{"formula": "surface step CH₂C(C)C* + O* → CHC(C)C* + OH* on the (10-15) face of ruthenium", "xc": "harmonic transition-state theory on optB88-vdW//rev-vdW-DF2", "remark": "the same calculation in rev-vdW-DF2 missed its lab check on barriers", "lg(kf/s⁻¹) at 200 °C, site-normalised, unit coverages": -7.9, "lg(kf/s⁻¹) at 300 °C, site-normalised, unit coverages": -4.2, "lg(kf/s⁻¹) at 400 °C, site-normalised, unit coverages": -1.7, "log10 kb (s⁻¹ per site, unit coverages) at 300 °C": 4.2}